Calculated properties

1. PtCd$_{2}$Ag$_{2}$ (space group Cm): RPA@r²SCAN energy of mixing from PtAg4 and PtCd4 in the I4/m structure -60.11 meV/atom